PBEsol gives a (100) film of AgAu5 (around 14 Å thick, {111} surface in the parent cubic setting, substitutional Pd on the outermost Au sites) a WF of 5.32 eV. r2SCAN gives In4PAs3 [Pm] a direction-averaged hole mass mh (harmonic mean) of 0.076 m_0, an isotropic shear modulus μ (Hill approximation) of 29.76 GPa, an E_VRH of 76.62 GPa, a Poisson's ratio (Voigt–Reuss–Hill average) of 0.288, an empirically estimated Vickers hardness of 4.493 GPa and a longitudinal wave velocity of the polycrystalline aggregate of 4.321 km s⁻¹. PBE predicts that B20 NiSi(001) (6.7 Å thick film) has a WF of 4.50 eV. When NiSi (Pnma) is measured, the work function is 4.84 eV. PBEsol predicts that a sheet of ordered Sn0.5Ge0.5Se [P21/m] (thickness 1 layer) (remark: doubtful: it includes the strain energy of another functional's geometry) has a formation energy of -0.28 eV per atom. PBEsol predicts that ordered Ga0.2Al0.8As0.4P0.6 [P1] has a formation energy of -0.48 eV per atom. PBEsol gives a sheet of MoNbS4 a cell parameter a of 3.233 angstrom, a lattice constant b of 5.601 angstrom, a mean NN distance of 2.410 angstrom, a height difference Δz between the highest and lowest atoms of 3.117 angstrom and an average bond length from Nb to its 6 closest atoms of 2.441 angstrom. r2SCAN predicts that Co2NiSi6(11-20) [P-3m1] (5.7 Å thick film) has an average DOS within approximately ±0.2 eV of the Fermi level of 0.493 states/eV per atom. PBE gives MgCdZr2Ni4In2 [Amm2] an average DOS within approximately ±0.4 eV of the Fermi level of 0.600 states/eV per atom. LDA gives Ga_Sb (q = 0) (site 6 of 6) in ordered Ga0.5Al0.5Sb [P3m1] (36-atom host supercell, chemical potentials taken from the elemental phases) a formation energy E_f of 1.17 eV. LDA gives Ga_Si (site 2 of 2) in ordered Ge1.5Si1.5N4 [C2] (1 of 6 replaced) a net spin magnetic moment per cell of 0.953 μB and a maximum spin magnetic moment on a single atom of 0.068 μB. WC gives Ga_Sn in ordered Sn0.25Si0.25Ge0.5 [P-4m2] (1 of 8 replaced) (remark: doubtful: it includes the strain energy of another functional's geometry) a substitution energy E_sub of -0.19 eV. r2SCAN gives a neutral Hf vacancy in Hf3As2S3 [P-62m] (24-atom cell) an average outward relaxation of the first-neighbor shell around the defect of 0.175 angstrom and a largest displacement of a host atom of 0.648 angstrom. SevenNet-l3i5+D3(BJ) (machine-learned potential) gives ordered W0.25Mo0.75S2 [Pm] a bulk modulus of 67 GPa. revPBE predicts that ordered Sn0.5Si0.25Ge0.25O2 [P1] (remark: doubtful) has a direction-averaged hole mass mh (harmonic mean) of 5.334 m_0. PBEsol gives ordered Cd0.25Mg0.5Zn0.25Te [Pm] a crystal density of 4.755 g/cm³, a mean NN distance of 2.714 angstrom, a cell parameter a of 7.364 angstrom, a lattice constant b of 4.482 angstrom, a unit-cell edge length c of 7.796 angstrom and a cell angle beta (conventional cell) of 90.01 °. PBE+D3(BJ) gives rutile GeO2(100) [P42/mnm] (4.4 Å thick film) a valence band maximum below the vacuum level of 8.70 eV. PBEsol gives O4TiV [P-421m] a volume per atom of 10.0 Å3/atom. LDA gives the (001) surface of Ti2NbN3 [I4/mmm] (19.2 Å film) an E_surf of 1.79 J/m^2. PBE predicts that a neutral Si vacancy (site 3 of 4) in SnGe7Si4 [P3m1] (48-atom cell) has a computed gap between the highest occupied and lowest unoccupied levels of 0.000 eV. HSE06@PBE predicts that a (0001) film of Y2O3 (about 10 Å thick, with Ga for the outermost Y) has a computed direct band gap of 5.593 eV. PBE+D3(BJ) gives a sheet of 1T-HfS2 [P-3m1] (4 layers) a cleavage energy Ecl of 0.43 J/m^2. rVV10 gives MgO6Sn5 [Pmm2] an average electron effective mass of 0.42 m_0. r2SCAN gives BaCaCu4O4 [I-4m2] a direction-averaged hole mass mh (harmonic mean) of 3.693 m_0. PBE predicts that Cd_Al (4-fold site) in Al2NP [P3m1] (5.56% Cd doping) has a cell parameter a of 3.469 angstrom, a unit-cell edge length c of 5.903 angstrom, a mean distance between the dopant and the closest atom of 2.218 angstrom and a relative variation of the volume per atom of 0.675 %.